When trigonal Mg3As2 (ion: Mg, by: vacancy, directions: 3) is calculated with r2SCAN (on a learned potential's structures, which DFT didn't relax again where its forces were small, with any size correction from that potential's own relaxations), the 3D percolation barrier for vacancy-mediated Mg migration is 0.66 eV.